rev-vdW-DF2//r2SCAN+rVV10 gives bis(tert-butylimido)bis(dimethylamido)molybdenum adsorbed on a full inhibitor layer of butanal (bound by butanal → C4H7O* + ½ H2; 5.9 per nm²), less one molecule per cell, on clean (110) facet of Mo (1.54 nm² surface unit cell) (remark: not checked against measurements) an energy change on adsorption of the intact molecule (negative if bound) of -0.63 eV.
r2SCAN + T-matrix and Boltzmann transport predicts that a Mg dopant on an Al site in corundum (Al2O3) (-1 charge state, 1 × 10²⁰ defects per cm³, excluding phonon scattering by free carriers) (remark: this method missed its lab check on dopants that give free carriers; the defect's scattering is probably a little low) has an average phonon-defect scattering rate at 2 THz due to force-constant changes only of 0.039 ns⁻¹, an average phonon-defect scattering rate at 3 THz due to force-constant changes only of 0.21 ns⁻¹, an average phonon-defect scattering rate at 4 THz due to force-constant changes only of 0.74 ns⁻¹, an average phonon-defect scattering rate at 6 THz due to force-constant changes only of 6.0 ns⁻¹, an average phonon-defect scattering rate at 8 THz due to force-constant changes only of 26 ns⁻¹ and an average phonon-defect scattering rate at 12 THz due to force-constant changes only of 64 ns⁻¹.
HSE06 on r2SCAN geometries gives an O atom (bonded to 1 In, 1 Ga and 1 Zn; 2.73 Å from the defect) at interstitial H (charge -1; as a hydroxyl; nearest metals Ga at 2.5 Å, In at 2.6 Å, Zn at 2.8 Å, In at 3.0 Å and In at 3.1 Å) in low-density amorphous InGaZnO4 (5.24 g/cm³) (remark: such values missed their lab check; a learned potential made the glass; metals trap two of the electrons, and in HSE06 such forms are almost never as stable as charge +1) a ¹⁷O quadrupolar coupling constant C_Q of 6.14 MHz.
HSE06-D3(BJ)//r2SCAN+rVV10 predicts that the reaction O-H* + SiHCl3 → O-SiHCl2* + HCl (first ligand exchange) on α-cristobalite SiO2(101) with single silanols (one OH per surface Si) at 4.9 per nm² (surface cell area 1.63 nm²) (remark: r2SCAN+rVV10 missed its lab check on barriers) has an E_a (relative to the adsorbed state) of 0.79 eV, a transition-state energy relative to the separated reactants of 0.26 eV, a barrier for the back reaction of the adsorbed products of 1.14 eV and an overall activation energy, largest rise from any state to a later one, with desorption included of 0.79 eV.
r2SCAN on HSE06 geometries predicts that a P dopant on a Hf site in baddeleyite-type HfO2 (charge 0, spin 1/2, about C1 symmetry, nucleus: O with 1 P at 1.59 Å and 2 Hf at 2.19 to 2.22 Å, 1.59 Å from the atom with the most spin) (remark: this charge is never the stable one) has a ¹⁷O C_Q of -5.17 MHz and a Voronoi spin population of the atom of 0.073 electrons.
r2SCAN meta-GGA predicts that a Ga atom (bonded to 4 O; 2.85 Å from the defect) at an O vacancy holding one H (charge -1; as H on metal; the missing O was bonded to 1 In and 2 Ga; nearest metals Zn at 1.7 Å, In at 1.8 Å, In at 2.3 Å, In at 2.4 Å and Ga at 3.5 Å) in amorphous In-Ga-Zn oxide (In:Ga:Zn = 4:1:1) (remark: such values missed their lab check; a learned potential made the glass; metals trap two of the electrons, and in HSE06 such forms are almost never as stable as charge +1) has a ⁷¹Ga QCC (C_Q) of 18.8 MHz and a quadrupolar asymmetry parameter η_Q of 0.41.
ωB97M(2)//PBE0-D3(BJ) gives the gas-phase reaction TeHBr → Te + HBr (remark: not checked against measurements; spin-orbit coupling is treated only roughly) a 298 K reaction enthalpy of 115.7 kJ mol⁻¹.
r2SCAN + transition-state theory with a kT/h prefactor gives oxygen vacancy near the a-HfO2/a-In3GaZn2O8 interface (1.2 Å into the amorphous HfO2 from interface 2, total charge +2, reaction: H in the O vacancy + H on a nearby anion → the vacancy + H2) (remark: one path at one site in one model; an end point may not be fully relaxed; may include a change elsewhere in the stack; not checked against measurements) a log10(k_reverse [s⁻¹]) at 125 °C, incl. ZPE of 7.6 and a log10(k_reverse [s⁻¹]) at 400 °C, incl. ZPE of 10.0.
HSE06 (relaxed in HSE06) predicts that Cl_O in amorphous In-Zn oxide (In:Zn = 2:1) (on a fourfold-coordinated O site with In neighbors at 2.10, 2.18, 2.26 and 2.26 Å in the defect-free host) (remark: a learned potential made the glass; not checked against measurements; one site in one model) has an incorporation energy of ½Cl2 into the O vacancy (initial charge 0, final charge +1, Fermi energy at the CBM, negative if exothermic) of -2.40 eV and an incorporation energy of ½Cl2 into the O vacancy (initial charge +2, final charge +1, Fermi energy at the CBM, negative if exothermic) of -1.70 eV.
rev-vdW-DF2//r2SCAN+rVV10 gives butanethiol adsorbed on 4H-SiC(0001), with one OH on each top Si atom (0.98 nm² cell) (remark: not checked against measurements; on the hexagonally stacked one of this polytype's two terraces) an energy change on adsorption of the intact molecule (negative if bound) of -0.45 eV.
HSE06 on r2SCAN+rVV10 geometries predicts that Al-doped polar orthorhombic Hf0.5Zr0.5O2 (Pca2₁) with Al on 6.25% of cation sites and charge-compensating vacancies on 1.56% of O sites (biaxially strained (+2%) (001) film, single Hf15Zr15Al2O63 SQS, coherent polarization reversal through the tetragonal structure) (remark: the tetragonal structure is distorted) has a theoretical bandgap energy (at the transition state) of 5.01 eV.
r2SCAN meta-GGA gives a Pt dopant on a Ga site in wurtzite GaN (total magnetic moment 2 μB for q = +1 and 3 μB for q = 0) (remark: such values missed their lab check) a FWHM at 0 K of the luminescence from electron capture by a centre of charge +1 of 0.37 eV.
transition-state theory on rev-vdW-DF2//r2SCAN+rVV10 gives tetrakis(dimethylamido)hafnium adsorbed on bare NiAl(110) slab (in-plane cell area 0.92 nm², pressure of the gas 10 Pa) (remark: not checked against measurements; crowded by its periodic images) a log10(θ) at adsorption-desorption equilibrium for the intact molecule, 250 °C, reactions ignored of -0.4.
RPBE predicts that self-diffusion along a symmetrical (20-21)[1-210] tilt grain boundary in hexagonal close-packed ruthenium (remark: the same calculation in r2SCAN missed its lab check; may depend on the cell's width) has a Ru self-interstitial migration energy along [10-1-4] of 1.97 eV.
r2SCAN meta-GGA gives an O atom (bonded to 2 In and 2 Zn; to 2 In and 1 Zn without the defect; 3.69 Å from the defect) at an O vacancy holding two H (charge +2; as one H on metal and a hydroxyl; the missing O was bonded to 2 In and 2 Zn; nearest metals In at 2.0 Å, Zn at 2.5 Å, In at 2.8 Å, Zn at 3.1 Å and Zn at 3.5 Å) in amorphous In-Ga-Zn oxide (In:Ga:Zn = 1:1:2) (remark: such values missed their lab check; a learned potential made the glass) a ¹⁷O quadrupolar coupling constant C_Q of 2.41 MHz and a quadrupolar asymmetry parameter η_Q of 0.78.
r2SCAN+rVV10 predicts that tricarbonyl(1,3-cyclohexadiene)ruthenium adsorbed on bare (001) face of TiSi2 in the C54 structure (Strukturbericht notation) (1.57 nm² surface unit cell) (remark: includes a rearrangement of the surface; the adsorbed molecule has a nearly broken bond; the slab has a lower form) has an adsorption-induced change in cell dipole moment, positive with the positive end outward of -0.17 e Å, an adsorbate-induced work function shift of 0.17 eV, a ΔE_ZPE of adsorption of -0.01 eV and a harmonic ΔS of adsorption at 250 °C and 1 bar of -261 J/(mol K).